Relaxed structures from a DFT study of interstitial H near the interface of SiO2 on relaxed Si0.25Ge0.75(001)

They can include metastable forms and reference structures, such as a clean host or a free molecule. Learned potentials proposed many of the starting structures, and made any amorphous part.

A periodic cell (Ge70H5O72Si66, net moment 1 μB), relaxed in r2SCAN:
213
Lattice="11.2212 0 0 0 11.2212 0 0.0683 0.5976 30.4881" pbc="T T T"
O 10.552 5.559 0.125
O 11.152 0.32 0.378
Ge 6.697 1.231 0.53
Ge 1.661 7.422 0.506
O 5.405 9.313 0.469
O 3.591 11.134 0.46
Si 4.79 4.829 0.745
Si 6.683 6.38 0.749
Si 0.984 1.49 0.838
Si 10.089 10.382 0.849
Si 9.63 4.479 0.92
Si 5.897 8.382 1.73
Si 2.777 0.38 1.839
Ge 2.905 5.827 1.899
Ge 8.354 0.214 2.049
Ge 5.671 2.957 1.973
Ge 0.101 8.651 1.985
Ge 11.063 3.039 2.136
Ge 8.312 5.748 2.349
Ge 4.307 7.277 3.304
Ge 7.053 9.831 3.34
Ge 1.59 10.03 3.336
Ge 4.177 1.602 3.36
Ge 1.463 4.414 3.36
Ge 9.865 7.273 3.443
Ge 9.722 1.603 3.548
Ge 7.014 4.204 3.629
Ge 5.597 11.312 4.715
Ge 0.047 0.141 4.773
Si 2.831 3.012 4.785
Ge 0.035 5.79 4.804
Ge 5.571 5.76 4.822
Si 2.923 8.63 4.769
Si 8.484 8.618 4.846
Si 8.444 2.946 5.018
Ge 1.48 7.229 6.148
Ge 7.004 1.492 6.218
Ge 1.442 1.601 6.164
Si 4.18 4.37 6.2
Si 9.866 4.387 6.232
Ge 7.068 7.179 6.171
Si 4.237 9.979 6.183
Si 9.863 9.984 6.195
Ge 2.853 0.163 7.572
Ge 0.033 2.988 7.6
Ge 5.594 2.965 7.579
Ge 2.824 5.777 7.59
Ge 8.464 5.772 7.605
Ge 0.035 8.599 7.585
Ge 5.638 8.601 7.569
Ge 8.47 11.347 7.607
Ge 4.211 1.583 9.039
Ge 9.845 1.578 9.021
Ge 7.055 4.338 9.01
Ge 1.443 4.365 9.033
Ge 4.229 7.2 9.002
Ge 9.838 7.202 9.031
Ge 1.459 9.977 9.026
Ge 7.059 9.957 9.028
Si 2.849 2.999 10.427
Si 8.473 2.973 10.409
Ge 11.219 5.743 10.431
Ge 5.615 5.756 10.403
Si 2.862 8.589 10.417
Si 8.44 8.591 10.421
Ge 0.029 11.378 10.441
Ge 5.643 11.381 10.432
Ge 1.468 1.614 11.824
Ge 7.088 1.603 11.818
Si 9.824 4.33 11.806
Si 4.218 4.37 11.795
Ge 1.456 7.16 11.784
Ge 7.035 7.183 11.795
Si 4.243 9.965 11.784
Si 9.812 9.964 11.768
Ge 11.185 8.546 13.115
Ge 11.246 3.01 13.244
Ge 5.661 3.057 13.189
Ge 2.83 5.718 13.231
Ge 8.426 5.725 13.171
Ge 5.592 8.574 13.214
Ge 2.91 11.389 13.179
Ge 8.489 11.368 13.211
Ge 1.395 9.96 14.446
Ge 4.344 1.609 14.606
Ge 9.839 7.089 14.579
Ge 7.09 9.921 14.605
Ge 9.847 1.602 14.663
Ge 7.003 4.463 14.711
Ge 4.145 7.188 14.661
Ge 1.452 4.343 14.755
Si 2.669 8.597 15.943
Si 8.434 3.023 16.013
Si 8.513 8.527 15.957
Ge 0.088 11.348 15.982
Ge 5.762 11.368 16.024
Si 2.889 2.874 16.075
Ge 11.246 5.818 16.162
Ge 5.569 5.922 16.171
Si 10.316 9.509 17.135
Ge 3.776 10.37 17.057
Si 2.046 0.86 17.154
Si 0.842 7.835 17.284
Si 7.223 1.552 17.364
Si 4.273 4.299 17.413
Ge 9.908 4.209 17.517
Si 7.066 7.39 17.457
H 10.929 3.165 17.996
O 8.432 0.899 18.303
O 7.746 6.276 18.421
O 3.311 5.083 18.538
O 6.498 8.551 18.489
H 3.978 10.014 18.527
Si 5.56 2.669 18.571
O 9.896 9.93 18.676
O 1.87 0.804 18.815
O 1.037 7.71 18.934
O 4.376 1.611 19.003
Si 8.892 5.507 19.259
Si 9.017 11.081 19.399
Si 2.939 1.588 19.748
O 0.903 5.225 19.688
Si 2.393 4.627 19.796
O 9.956 6.617 19.801
O 2.286 3.044 19.88
O 6.239 3.176 19.953
Si 0.337 6.712 20.001
Si 6.663 9.162 19.984
O 7.714 10.383 20.07
O 9.983 0.617 20.481
O 5.22 9.693 20.527
O 8.167 4.836 20.554
Si 6.72 4.271 21.02
O 7.159 8.008 21.029
O 5.592 5.432 21.064
O 3.201 0.995 21.212
O 2.994 5.119 21.202
O 3.973 7.511 21.294
O 0.679 7.166 21.508
Si 4.234 5.978 21.735
Si 4.427 8.989 21.764
Si 10.569 11.465 21.956
O 3.136 9.827 22.232
O 10.056 9.952 22.18
O 0.958 11.448 22.203
O 6.851 3.51 22.425
Si 2.566 11.342 22.402
Si 6.946 7.985 22.639
O 5.544 8.772 22.949
O 9.92 1.244 23.039
Si 0.522 6.913 23.093
O 6.911 6.469 23.186
O 4.243 5.833 23.346
O 11.041 5.494 23.412
O 8.156 8.676 23.411
Si 9.675 9.15 23.517
O 10.768 8.008 23.749
O 3.1 0.649 23.836
O 1.951 7.006 23.826
Si 6.579 3.053 23.945
O 5.193 2.246 24.095
O 7.723 1.993 24.361
Si 9.336 1.96 24.362
O 9.84 3.471 24.358
Si 3.223 6.305 24.517
Si 10.147 5.002 24.667
Si 7.191 5.926 24.693
O 6.597 4.418 24.84
O 9.688 10.092 24.793
Si 4.085 1.384 24.896
O 8.793 5.863 24.867
O 2.799 5.006 25.363
O 3.941 7.382 25.479
O 9.832 1.236 25.726
O 3.185 2.431 25.728
O 6.537 6.992 25.737
O 10.984 5.125 26.037
Si 10.245 10.924 26.019
O 4.769 11.578 25.963
O 0.636 10.791 26.138
Si 3.216 3.875 26.429
Si 5.202 7.593 26.472
O 5.236 9.16 26.897
O 4.654 4.193 27.091
Si 4.525 10.588 27.239
H 7.52 1.63 27.312
O 9.594 10.311 27.371
O 2.918 10.433 27.403
Si 1.438 11.029 27.532
H 7.189 2.226 27.608
O 2.183 3.855 27.646
Si 10.731 5.068 27.624
O 5.021 6.712 27.82
O 1.342 1.38 27.853
O 9.222 5.565 27.97
O 10.945 3.552 28.194
Si 5.234 5.159 28.244
O 0.573 6.096 28.301
Si 1.187 2.872 28.425
O 6.792 4.739 28.371
Si 10.303 9.759 28.717
O 0.645 10.224 28.695
O 5.055 11.181 28.671
O 10.332 8.159 28.892
Si 8.069 5.41 29.09
Si 0.165 7.081 29.527
O 4.509 4.967 29.679
O 7.54 6.815 29.758
O 1.581 2.854 29.985
O 9.499 10.401 29.956
O 8.663 4.449 30.276
Si 5.121 11.36 30.306
H 2.735 9.037 30.457

A periodic cell (Ge70H5O72Si66, charge +1), relaxed in r2SCAN:
213
Lattice="11.2212 0 0 0 11.2212 0 0.0683 0.5976 30.4881" pbc="T T T"
H 5.845 0.383 0.146
O 10.534 5.546 0.091
O 11.173 0.341 0.327
O 5.303 9.213 0.44
O 3.464 11.052 0.425
Ge 1.651 7.416 0.464
Ge 7.1 1.632 0.668
Si 4.78 4.881 0.709
Si 6.702 6.384 0.735
Si 0.992 1.513 0.814
Si 10.141 10.385 0.812
Si 9.637 4.496 0.939
Si 5.889 8.356 1.732
Si 2.738 0.37 1.848
Ge 2.906 5.852 1.877
Ge 5.657 3.079 2.023
Ge 0.126 8.658 1.959
Ge 8.481 0.214 2.108
Ge 11.087 3.058 2.125
Ge 8.326 5.783 2.349
Ge 4.203 1.586 3.322
Ge 1.483 4.435 3.346
Ge 4.313 7.276 3.307
Ge 7.039 9.863 3.302
Ge 1.588 10.029 3.346
Ge 9.887 7.302 3.43
Ge 9.796 1.64 3.594
Ge 7.047 4.266 3.671
Ge 5.615 0.109 4.713
Ge 0.084 0.147 4.803
Si 2.862 3.023 4.751
Ge 0.052 5.81 4.791
Ge 5.577 5.793 4.847
Si 2.936 8.64 4.766
Si 8.494 8.654 4.813
Si 8.463 2.963 5.028
Ge 1.493 7.242 6.143
Ge 7.019 1.508 6.218
Ge 1.483 1.622 6.159
Si 4.19 4.376 6.194
Si 9.887 4.412 6.227
Ge 7.087 7.219 6.164
Si 4.25 9.993 6.175
Si 9.867 9.999 6.191
Ge 2.875 0.178 7.572
Ge 0.055 3.005 7.586
Ge 5.604 2.979 7.575
Ge 2.832 5.784 7.582
Ge 8.478 5.797 7.593
Ge 0.041 8.61 7.575
Ge 5.652 8.623 7.566
Ge 8.48 11.36 7.606
Ge 4.226 1.596 9.038
Ge 9.863 1.594 9.006
Ge 1.454 4.378 9.029
Ge 7.067 4.358 8.994
Ge 4.24 7.21 8.988
Ge 9.85 7.216 9.027
Ge 1.467 9.992 9.012
Ge 7.067 9.974 9.027
Si 2.858 3.009 10.418
Si 8.484 2.987 10.389
Ge 5.623 5.768 10.39
Ge 11.226 5.754 10.423
Si 2.868 8.598 10.399
Si 8.448 8.603 10.412
Ge 0.039 11.39 10.429
Ge 5.653 11.393 10.43
Ge 1.475 1.624 11.813
Ge 7.1 1.618 11.803
Si 9.828 4.34 11.792
Si 4.225 4.381 11.781
Ge 1.464 7.171 11.77
Ge 7.042 7.193 11.783
Si 4.246 9.973 11.769
Si 9.82 9.976 11.755
Ge 11.19 8.552 13.099
Ge 11.248 3.018 13.229
Ge 5.667 3.066 13.171
Ge 2.833 5.726 13.214
Ge 8.429 5.732 13.157
Ge 5.594 8.58 13.198
Ge 2.913 11.394 13.164
Ge 8.496 11.378 13.195
Ge 1.397 9.965 14.43
Ge 4.348 1.615 14.584
Ge 9.849 1.611 14.648
Ge 9.843 7.094 14.563
Ge 4.145 7.195 14.644
Ge 7.093 9.928 14.583
Ge 1.453 4.352 14.738
Ge 7.005 4.47 14.695
Si 8.511 8.531 15.935
Si 2.668 8.6 15.926
Si 2.887 2.876 16.048
Si 8.433 3.028 15.996
Ge 0.084 11.35 15.962
Ge 5.761 11.371 15.998
Ge 11.245 5.822 16.148
Ge 5.564 5.923 16.149
Ge 3.778 10.374 17.034
Si 2.045 0.861 17.125
Si 10.312 9.512 17.116
Si 7.215 1.554 17.337
Si 0.842 7.84 17.27
Si 4.263 4.301 17.388
Si 7.058 7.39 17.43
Ge 9.907 4.211 17.502
H 10.926 3.165 17.976
O 8.418 0.897 18.278
O 7.739 6.276 18.39
Si 5.55 2.671 18.54
O 3.292 5.08 18.507
O 6.482 8.55 18.456
H 3.981 10.022 18.503
O 9.885 9.933 18.654
O 1.865 0.796 18.783
O 1.034 7.716 18.919
O 4.366 1.618 18.985
Si 8.884 5.515 19.237
Si 8.998 11.079 19.376
Si 2.925 1.587 19.72
O 0.886 5.229 19.66
O 2.259 3.038 19.843
Si 2.371 4.621 19.763
O 9.945 6.631 19.772
O 6.249 3.181 19.909
Si 0.325 6.716 19.98
Si 6.646 9.156 19.954
O 7.695 10.378 20.041
O 9.955 0.612 20.465
O 8.159 4.849 20.534
O 5.203 9.684 20.5
Si 6.709 4.279 20.982
O 5.574 5.432 21.018
O 7.143 7.997 20.993
O 3.18 0.992 21.185
O 2.977 5.104 21.171
O 3.943 7.502 21.259
O 0.658 7.158 21.493
Si 4.215 5.97 21.693
Si 4.408 8.976 21.733
Si 10.544 11.45 21.935
O 3.122 9.819 22.206
O 10.032 9.937 22.162
O 0.934 11.432 22.167
O 6.825 3.51 22.385
Si 2.54 11.331 22.363
Si 6.928 7.963 22.601
O 5.524 8.744 22.917
O 9.9 1.219 23.032
O 6.901 6.443 23.144
Si 0.499 6.903 23.076
O 4.23 5.821 23.306
O 11.02 5.482 23.398
O 8.136 8.645 23.382
Si 9.649 9.132 23.497
O 10.754 8.002 23.74
O 3.057 0.643 23.805
O 1.93 6.982 23.808
Si 6.545 3.044 23.896
O 5.154 2.244 24.046
Si 9.29 1.945 24.334
O 7.678 1.976 24.318
O 9.804 3.452 24.33
Si 3.206 6.271 24.476
Si 10.125 4.978 24.644
Si 7.177 5.902 24.649
Si 4.058 1.371 24.846
O 6.572 4.4 24.807
O 9.632 10.073 24.777
O 8.776 5.843 24.855
O 2.797 4.963 25.319
O 3.917 7.332 25.462
O 9.747 1.231 25.719
O 3.183 2.397 25.728
O 6.525 6.964 25.699
O 4.75 11.545 25.899
O 10.959 5.08 26.022
Si 10.173 10.921 25.995
O 0.568 10.821 26.103
Si 3.217 3.853 26.4
Si 5.19 7.549 26.428
O 5.211 9.122 26.837
O 4.652 4.175 27.076
Si 4.458 10.527 27.126
O 2.857 10.374 27.288
O 9.546 10.299 27.358
Si 1.399 11.018 27.477
O 2.183 3.85 27.619
Si 10.731 5.033 27.608
O 5.037 6.694 27.801
O 1.377 1.359 27.855
O 9.223 5.513 27.987
O 10.957 3.525 28.201
Si 5.232 5.141 28.225
O 0.559 6.087 28.272
Si 1.208 2.857 28.409
O 6.787 4.708 28.395
O 4.939 11.095 28.605
Si 10.278 9.751 28.688
O 0.621 10.21 28.65
O 10.304 8.152 28.881
Si 8.065 5.39 29.095
Si 0.145 7.071 29.492
H 7.406 2.311 29.652
O 4.505 4.96 29.665
O 7.561 6.807 29.75
O 9.501 10.411 29.944
O 1.622 2.861 29.969
Si 4.887 11.15 30.211
O 8.635 4.434 30.323
H 2.72 9.019 30.384

A periodic cell (Ge70H5O72Si66, net moment 1 μB), relaxed in r2SCAN:
213
Lattice="11.2212 0 0 0 11.2212 0 0.0683 0.5976 30.4881" pbc="T T T"
O 10.685 5.539 0.16
O 11.164 0.319 0.355
O 3.392 10.984 0.409
Ge 1.733 7.431 0.501
O 5.309 9.266 0.469
Si 4.855 4.851 0.731
Si 6.718 6.425 0.715
Si 0.97 1.512 0.812
Ge 7.551 1.941 0.87
Si 9.665 4.499 0.892
Si 10.142 10.367 0.871
Si 5.888 8.385 1.725
Si 2.738 0.369 1.819
Ge 2.96 5.822 1.887
Ge 5.753 3.057 2.039
Ge 0.165 8.647 1.98
Ge 11.061 3.041 2.133
Ge 8.502 0.18 2.189
Ge 8.342 5.776 2.312
Ge 4.23 1.587 3.288
Ge 1.496 4.409 3.334
Ge 4.338 7.276 3.318
Ge 7.056 9.831 3.334
Ge 9.903 7.282 3.422
Ge 1.605 10.049 3.362
Ge 9.83 1.602 3.642
Ge 7.055 4.3 3.686
Ge 5.623 0.104 4.704
Si 2.888 3.006 4.739
Ge 0.071 5.793 4.784
Si 2.954 8.643 4.766
Si 8.515 8.628 4.827
Ge 0.126 0.151 4.851
Ge 5.609 5.818 4.876
Si 8.484 2.974 5.022
Ge 1.506 7.237 6.135
Ge 7.032 1.512 6.204
Ge 1.528 1.622 6.185
Si 4.209 4.373 6.185
Si 9.908 4.404 6.234
Ge 7.114 7.221 6.199
Si 4.271 9.992 6.18
Si 9.887 9.989 6.198
Ge 2.905 0.171 7.589
Ge 0.077 2.999 7.592
Ge 5.619 2.974 7.572
Ge 2.845 5.778 7.575
Ge 8.5 5.784 7.607
Ge 0.056 8.599 7.58
Ge 5.671 8.629 7.579
Ge 8.49 11.359 7.598
Ge 4.249 1.594 9.048
Ge 9.875 1.588 9.004
Ge 7.081 4.346 8.999
Ge 1.469 4.377 9.032
Ge 4.252 7.205 8.985
Ge 9.865 7.21 9.036
Ge 1.482 9.984 9.014
Ge 7.083 9.981 9.035
Si 2.871 3.006 10.421
Si 8.496 2.977 10.394
Ge 11.239 5.748 10.429
Ge 5.634 5.761 10.389
Si 2.88 8.589 10.402
Si 8.46 8.601 10.415
Ge 0.048 11.382 10.428
Ge 5.67 11.394 10.442
Ge 1.482 1.619 11.812
Ge 7.114 1.613 11.813
Si 9.838 4.335 11.795
Si 4.235 4.378 11.784
Ge 1.473 7.166 11.773
Ge 7.049 7.188 11.781
Si 4.257 9.968 11.77
Si 9.831 9.971 11.759
Ge 11.198 8.546 13.102
Ge 0.033 3.011 13.23
Ge 5.675 3.061 13.174
Ge 2.839 5.72 13.216
Ge 8.436 5.728 13.16
Ge 5.602 8.574 13.199
Ge 2.919 11.387 13.162
Ge 8.505 11.371 13.202
Ge 1.401 9.961 14.431
Ge 4.353 1.608 14.582
Ge 9.848 7.093 14.566
Ge 4.147 7.193 14.641
Ge 7.1 9.92 14.586
Ge 9.854 1.607 14.652
Ge 1.455 4.346 14.738
Ge 7.009 4.464 14.697
Si 8.515 8.526 15.944
Si 2.671 8.596 15.929
Si 2.887 2.866 16.044
Si 8.433 3.02 16
Ge 0.087 11.345 15.964
Ge 5.765 11.362 15.997
Ge 5.561 5.917 16.143
Ge 11.247 5.818 16.151
Ge 3.781 10.371 17.034
Si 2.047 0.853 17.126
Si 10.312 9.516 17.128
Si 7.209 1.548 17.342
Si 0.84 7.84 17.269
Si 4.253 4.299 17.38
Si 7.048 7.383 17.422
Ge 9.9 4.21 17.505
H 10.916 3.165 17.991
O 8.401 0.9 18.306
O 7.716 6.266 18.39
O 6.467 8.545 18.446
Si 5.542 2.673 18.533
O 3.264 5.076 18.485
H 3.982 10.025 18.505
O 9.894 9.951 18.667
O 1.864 0.785 18.786
O 1.032 7.716 18.92
O 4.361 1.627 19
Si 8.869 5.516 19.234
Si 8.988 11.077 19.395
O 0.857 5.225 19.643
Si 2.914 1.589 19.723
Si 2.344 4.618 19.74
O 2.234 3.036 19.829
O 9.927 6.643 19.752
O 6.266 3.185 19.889
Si 6.63 9.141 19.946
Si 0.306 6.716 19.968
O 7.69 10.351 20.047
O 9.922 0.609 20.506
O 8.148 4.864 20.543
O 5.19 9.679 20.492
Si 6.694 4.286 20.97
O 5.545 5.428 20.983
O 7.11 7.969 20.977
O 2.947 5.107 21.145
O 3.162 1.002 21.193
O 3.921 7.5 21.247
O 0.629 7.153 21.484
Si 4.19 5.964 21.67
Si 4.391 8.972 21.723
Si 10.526 11.452 21.973
O 3.107 9.82 22.192
O 10.018 9.941 22.21
O 0.919 11.431 22.166
O 6.788 3.517 22.372
Si 2.524 11.33 22.366
Si 6.901 7.936 22.587
O 5.506 8.734 22.905
O 9.909 1.223 23.084
O 6.858 6.418 23.132
Si 0.451 6.864 23.059
O 10.925 5.455 23.332
O 4.204 5.795 23.277
O 8.122 8.599 23.354
Si 9.623 9.104 23.521
O 10.737 7.978 23.746
O 3.034 0.63 23.811
O 1.879 6.888 23.793
Si 6.508 3.041 23.881
O 5.133 2.213 24.021
O 7.668 2.005 24.296
Si 9.273 1.935 24.387
O 9.85 3.419 24.462
Si 3.18 6.222 24.457
Si 10.104 4.982 24.645
Si 7.126 5.883 24.644
O 6.502 4.39 24.796
O 8.723 5.797 24.84
O 9.546 10.006 24.824
Si 4.053 1.343 24.85
O 2.831 4.911 25.313
O 3.87 7.32 25.41
O 6.474 6.95 25.685
O 9.634 1.168 25.766
O 3.193 2.363 25.751
O 4.76 11.514 25.878
O 10.998 5.227 25.966
Si 10.089 10.866 26.037
O 0.484 10.799 26.093
Si 3.237 3.82 26.422
Si 5.125 7.532 26.403
O 5.139 9.098 26.797
O 4.671 4.129 27.101
Si 4.407 10.51 27.113
O 2.793 10.421 27.198
O 9.504 10.236 27.41
Si 1.339 11.045 27.448
O 2.186 3.846 27.621
Si 10.753 5.157 27.556
O 1.263 1.396 27.79
O 4.943 6.673 27.765
O 9.254 5.71 27.869
O 10.928 3.626 28.11
Si 5.251 5.143 28.214
O 6.839 4.834 28.284
O 0.608 6.145 28.27
Si 1.141 2.891 28.372
O 0.604 10.24 28.65
O 4.856 11.017 28.592
Si 10.274 9.745 28.747
Si 8.101 5.55 28.987
O 10.345 8.154 28.974
Si 0.228 7.089 29.54
O 4.591 4.936 29.677
O 7.547 6.92 29.701
H 7.447 2.269 29.861
O 1.523 2.865 29.936
O 9.497 10.404 29.997
O 8.749 4.595 30.141
Si 4.886 11.207 30.206
H 2.796 9.042 30.435
H 5.814 1.078 30.474

A periodic cell (Ge70H5O72Si66, charge -1), relaxed in r2SCAN:
213
Lattice="11.2212 0 0 0 11.2212 0 0.0683 0.5976 30.4881" pbc="T T T"
Ge 6.859 1.334 0.143
O 10.604 5.581 0.137
O 11.148 0.307 0.377
Ge 1.693 7.438 0.514
O 5.383 9.305 0.466
O 3.593 11.128 0.453
Si 4.828 4.79 0.75
Si 6.689 6.388 0.744
Si 0.98 1.479 0.827
Si 9.655 4.504 0.907
Si 10.06 10.392 0.862
Si 5.9 8.393 1.72
Si 2.791 0.388 1.821
Ge 5.743 2.854 1.858
Ge 2.932 5.813 1.883
Ge 8.27 0.256 1.95
Ge 0.101 8.657 1.978
Ge 11.057 3.031 2.124
Ge 8.316 5.744 2.341
Ge 4.206 1.632 3.317
Ge 1.468 4.407 3.337
Ge 4.318 7.273 3.291
Ge 7.079 9.853 3.308
Ge 1.595 10.039 3.32
Ge 9.868 7.271 3.431
Ge 9.687 1.571 3.495
Ge 6.993 4.164 3.566
Ge 0.037 0.145 4.74
Ge 5.596 0.091 4.674
Si 2.926 8.629 4.747
Si 2.842 3.004 4.757
Ge 5.583 5.741 4.785
Ge 0.038 5.783 4.782
Si 8.48 8.622 4.822
Si 8.443 2.941 4.974
Ge 1.441 1.6 6.131
Ge 1.483 7.226 6.124
Ge 7.072 7.17 6.14
Ge 7.004 1.489 6.183
Si 4.184 4.367 6.173
Si 9.863 4.376 6.201
Si 4.245 9.982 6.154
Si 9.865 9.983 6.169
Ge 2.853 0.16 7.542
Ge 5.642 8.596 7.537
Ge 0.033 2.984 7.571
Ge 5.599 2.961 7.55
Ge 2.83 5.775 7.565
Ge 8.466 5.764 7.577
Ge 0.036 8.597 7.559
Ge 8.47 11.348 7.578
Ge 4.211 1.581 9.01
Ge 9.846 1.577 8.996
Ge 7.058 4.333 8.986
Ge 1.444 4.362 9.005
Ge 4.232 7.2 8.977
Ge 9.839 7.196 9.004
Ge 1.463 9.975 9
Ge 7.061 9.953 8.999
Si 2.852 2.997 10.401
Si 8.475 2.97 10.389
Ge 11.221 5.741 10.406
Ge 5.617 5.753 10.377
Si 2.865 8.588 10.395
Si 8.442 8.589 10.395
Ge 0.031 11.375 10.415
Ge 5.645 11.378 10.404
Si 9.814 9.962 11.745
Ge 1.47 1.611 11.799
Ge 7.089 1.599 11.794
Si 9.826 4.33 11.783
Si 4.219 4.369 11.771
Ge 1.458 7.157 11.76
Ge 7.036 7.181 11.77
Si 4.246 9.964 11.761
Ge 8.429 5.725 13.149
Ge 11.188 8.545 13.093
Ge 11.249 3.008 13.221
Ge 5.662 3.054 13.165
Ge 2.832 5.717 13.208
Ge 5.596 8.572 13.192
Ge 2.913 11.388 13.156
Ge 8.491 11.365 13.189
Ge 1.398 9.959 14.425
Ge 4.346 1.609 14.586
Ge 9.85 1.601 14.64
Ge 9.841 7.09 14.558
Ge 4.146 7.188 14.639
Ge 7.093 9.919 14.585
Ge 1.454 4.342 14.733
Ge 7.005 4.461 14.688
Si 8.517 8.528 15.94
Si 2.671 8.596 15.924
Si 8.435 3.02 15.993
Ge 0.092 11.348 15.963
Ge 5.766 11.367 16.006
Si 2.89 2.873 16.056
Ge 11.249 5.819 16.141
Ge 5.571 5.923 16.149
Ge 3.778 10.37 17.04
Si 2.049 0.861 17.138
Si 10.32 9.512 17.119
Si 7.226 1.55 17.347
Si 0.844 7.835 17.265
Si 4.274 4.301 17.392
Si 7.067 7.39 17.437
Ge 9.909 4.21 17.495
H 10.928 3.168 17.983
O 8.431 0.903 18.298
O 7.744 6.278 18.406
Si 5.563 2.674 18.548
O 3.31 5.082 18.519
O 6.503 8.553 18.471
H 3.978 10.014 18.51
O 9.905 9.938 18.662
O 1.875 0.807 18.802
O 1.04 7.71 18.917
O 4.38 1.616 18.989
Si 8.893 5.507 19.238
Si 9.024 11.085 19.389
Si 2.945 1.591 19.734
O 0.904 5.226 19.675
Si 2.394 4.63 19.779
O 9.956 6.619 19.78
O 2.289 3.046 19.87
O 6.245 3.182 19.929
Si 0.337 6.714 19.984
Si 6.67 9.16 19.967
O 7.724 10.379 20.059
O 9.987 0.621 20.473
O 8.17 4.84 20.537
O 5.228 9.695 20.511
Si 6.722 4.275 21.001
O 5.592 5.433 21.043
O 7.161 8.002 21.009
O 3.211 0.999 21.198
O 2.995 5.127 21.183
O 3.979 7.515 21.284
O 0.674 7.173 21.491
Si 4.237 5.98 21.722
Si 4.437 8.993 21.752
Si 10.58 11.476 21.949
O 3.148 9.833 22.219
O 10.061 9.967 22.179
O 0.971 11.452 22.184
O 6.85 3.51 22.403
Si 2.578 11.349 22.392
Si 6.954 7.979 22.621
O 5.558 8.776 22.931
O 9.946 1.266 23.031
Si 0.522 6.918 23.077
O 6.912 6.464 23.166
O 4.245 5.828 23.33
O 11.027 5.506 23.389
O 8.171 8.663 23.384
Si 9.681 9.157 23.513
O 10.786 8.025 23.739
O 3.11 0.656 23.825
O 1.956 6.996 23.799
Si 6.586 3.054 23.925
O 5.209 2.234 24.074
O 7.743 2.005 24.332
Si 9.355 1.97 24.361
O 9.866 3.478 24.377
Si 3.228 6.305 24.503
Si 10.154 5.019 24.664
Si 7.188 5.928 24.68
O 6.597 4.419 24.817
O 9.665 10.094 24.79
Si 4.099 1.386 24.893
O 8.79 5.866 24.852
O 2.807 5.013 25.358
O 3.943 7.397 25.445
O 9.834 1.233 25.719
O 3.203 2.447 25.705
O 6.531 6.998 25.712
O 11.004 5.181 26.018
Si 10.237 10.918 26.02
O 4.778 11.584 25.957
O 0.628 10.78 26.116
Si 3.235 3.883 26.426
Si 5.197 7.606 26.453
H 7.216 1.698 26.92
O 5.236 9.171 26.867
O 4.673 4.206 27.075
Si 4.529 10.597 27.246
O 9.597 10.302 27.37
O 2.915 10.441 27.358
Si 1.439 11.037 27.507
H 7.204 1.962 27.616
O 2.202 3.855 27.64
Si 10.751 5.105 27.61
O 1.331 1.394 27.799
O 5.005 6.723 27.793
O 9.248 5.62 27.943
O 10.953 3.575 28.148
Si 5.255 5.175 28.23
O 6.825 4.8 28.317
O 0.607 6.106 28.3
Si 1.183 2.876 28.4
Si 10.317 9.763 28.72
O 0.654 10.246 28.68
O 5.039 11.162 28.675
O 10.369 8.163 28.88
Si 8.091 5.46 29.065
Si 0.209 7.097 29.53
O 4.541 4.978 29.663
O 7.546 6.852 29.744
O 1.56 2.839 29.959
O 9.506 10.387 29.956
O 8.708 4.508 30.236
Si 5.171 11.401 30.331
H 2.763 9.062 30.476
